## tetragonal MgIn2S4 (magnesium indium sulfide) in I4_1/amd, Sb_S defect, 1 out of 16
DFT-PBEsol results
lattice constant a: 7.620 Å
lattice constant c: 10.97 Å
mean distance from the doped site to its 4 nearest neighbours: 2.828 Å
change in volume per atom: 2.375 %

## CdZnTe2 in P3m1
DFT-PBEsol results
lattice constant a: 4.419 Å
lattice constant c: 7.320 Å
density: 5.807 g/cm³
mean distance to the nearest neighbour: 2.678 Å
mean distance from Zn to its 4 nearest neighbours: 2.665 Å

## WSTe in R3m, Cl substituting for S, 1 in 12
PBE+D3(BJ) results
lattice constant a: 3.320 Å
lattice constant c: 19.42 Å
mean distance from the doped site to its 3 nearest neighbours: 2.508 Å
change in volume per atom: 0.141 %

## monoclinic GeSi5 in P2/m, B_Si defect (site 5 of 5), 5% B doping
DFT-PBEsol results
lattice constant a: 5.391 Å
lattice constant b: 3.810 Å
lattice constant c: 11.48 Å
mean distance from the doped site to its 4 nearest neighbours: 2.056 Å
change in volume per atom: -3.946 %

## orthorhombic GeSiO4 in Pmmm, Al_Ge defect (site 2 of 2), 1 out of 6
DFT-PBEsol results
lattice constant a: 2.776 Å
lattice constant b: 6.085 Å
lattice constant c: 6.114 Å
mean distance from the doped site to its 6 nearest neighbours: 1.864 Å
change in volume per atom: -0.399 %

## Ba2FeTaO6 in P4/mmm, H substituting for O (next to 2 Fe), 16.7% H
DFT (LDA) results
lattice constant a: 3.971 Å
lattice constant c: 7.823 Å
mean distance from the doped site to its 2 nearest neighbours: 1.987 Å
change in volume per atom: -1.901 %

## hexagonal AgAl3 in P-6m2
DFT-PBEsol results
lattice constant a: 2.858 Å
lattice constant c: 9.224 Å
density: 4.804 g/cm³
mean distance to the nearest neighbour: 2.812 Å
shortest distance between two atoms: 2.796 Å

## orthorhombic HfTiS4 in Cmmm, hafnium-site vanadium, 1 out of 4
DFT-r2SCAN results
lattice constant a: 8.363 Å
lattice constant b: 8.389 Å
lattice constant c: 3.506 Å
mean distance from the doped site to its 6 nearest neighbours: 2.385 Å
change in volume per atom: -2.856 %

## tetragonal SnSiGe2 in P-4m2
DFT-PBE results
lattice constant a: 4.166 Å
lattice constant c: 5.928 Å

## ZrTiNbN3 in Imm2
DFT-PBEsol results
lattice constant a: 3.094 Å
lattice constant b: 4.388 Å
lattice constant c: 9.327 Å

## tetragonal Pb3ZrTi2O9 in P4mm
DFT (LDA) results
lattice constant a: 3.924 Å
lattice constant c: 12.37 Å

## monoclinic Hf2TiNbN4 in P2/m, Bi_Hf defect (site 2 of 2), 1 out of 8
DFT-PBE results
lattice constant a: 5.458 Å
lattice constant b: 3.186 Å
lattice constant c: 5.514 Å
mean distance from the doped site to its 6 nearest neighbours: 2.350 Å
change in volume per atom: 2.872 %

## monoclinic BaSrTi2O6 (BST50) in Pm
DFT-PBEsol results
lattice constant a: 3.923 Å
lattice constant b: 7.842 Å
lattice constant c: 3.970 Å

## orthorhombic ScPb2TaO6 in Amm2
DFT-PBE results
lattice constant a: 8.170 Å
lattice constant b: 5.847 Å
lattice constant c: 5.951 Å

## monoclinic TiSiN2O in P2_1, Sc_Ti defect, 25% Sc doping
DFT-r2SCAN results
lattice constant a: 5.667 Å
lattice constant b: 5.031 Å
lattice constant c: 5.739 Å
mean distance from the doped site to its 4 nearest neighbours: 2.050 Å
change in volume per atom: 2.604 %

## monoclinic Nb5Se2S2 in C2/m
DFT-PBEsol results
lattice constant a: 13.59 Å
lattice constant b: 3.345 Å
lattice constant c: 9.467 Å
density: 7.251 g/cm³
mean distance to the nearest neighbour: 2.526 Å
β of the conventional cell: 133.0 °

## orthorhombic Sn3GeO8 in Immm
DFT-PBEsol results
lattice constant a: 6.258 Å
lattice constant b: 6.618 Å
lattice constant c: 6.639 Å

## 2H-silicon carbide in P6_3mc, Ga_Si defect, 12.5% Ga doping
DFT-PBEsol results
lattice constant a: 3.100 Å
lattice constant c: 5.130 Å

## monoclinic Ti2GeSi3 in P2/c
DFT-PBEsol results
lattice constant a: 4.817 Å
lattice constant b: 8.268 Å
lattice constant c: 4.921 Å
density: 4.905 g/cm³
mean distance to the nearest neighbour: 2.550 Å
β of the conventional cell: 119.2 °

## monoclinic Pt2SSe2Te in Pm
PBE+D3(BJ) results
lattice constant a: 4.939 Å
lattice constant b: 3.792 Å
lattice constant c: 6.562 Å
β of the conventional cell: 90.76 °

## GeSe (germanium selenide), Al_Ge defect in a sheet, in-plane biaxial strain ε = +0.75%, substitution fraction 1/16
DFT (LDA) results
lattice constant a: 3.745 Å
lattice constant b: 10.16 Å
height between the outermost atoms: 3.164 Å
mean distance from the doped site to its 3 nearest neighbours: 2.444 Å
change in area per atom: 0.000 %

## tetragonal LaMn2Si2 in I4/mmm, Sb_Si defect, 25% Sb-doped, under -1.5% (001) epitaxial strain
DFT-PBEsol results
lattice constant a: 3.907 Å
lattice constant c: 11.15 Å
mean distance from the doped site to its 4 nearest neighbours: 2.515 Å
change in volume per atom: 4.679 %

## Mo4S3Se3Te2 in P3m1, Sb substituting for Mo (site 2 of 4), 8.33% Sb
r2SCAN+D3(BJ) results
lattice constant a: 3.366 Å
lattice constant c: 25.84 Å
mean distance from the doped site to its 6 nearest neighbours: 2.638 Å
change in volume per atom: 2.725 %

## monoclinic Ga4Se3S in Cm
r2SCAN+D3(BJ) results
lattice constant a: 16.06 Å
lattice constant b: 3.711 Å
lattice constant c: 6.423 Å
density: 4.797 g/cm³
mean distance to the nearest neighbour: 2.405 Å
β of the conventional cell: 97.57 °